DFT results

Formula & Symmetry & System & Method & Remark & Result \\
\hline
rhombohedral PbB$_2$ZrO$_6$ & R$\bar{3}$, No. 148 & neutral boron monovacancy, 30-atom cell & HISS & - & calculated largest gap near E$_F$ 3.464 eV; calculated occupied-unoccupied gap 1.358 eV; total magnetization of the cell 1 Bohr magnetons; largest local spin magnetic moment μ$_{spin}$ 0.303 Bohr magnetons \\
orthorhombic NbRh & Pmma, No. 51 & (110) face, 7.8 Å film & DFT-PBEsol & - & surface energy per unit area 2.82 J/m² \\
monoclinic InAl$_2$Ga$_3$Te$_3$Se$_3$ & Cm, No. 8 & - & PET-OMAD-S+D3(BJ) (machine-learned potential) & - & bulk elastic modulus 31 GPa \\
rock-salt indium phosphide & Fm$\bar{3}$m, No. 225 & tin replacing phosphorus, 1 in 27 & optB88-vdW & doubtful & mean density of states in a window of roughly ±0.4 eV centred on E$_F$ 0.428 states/eV per atom \\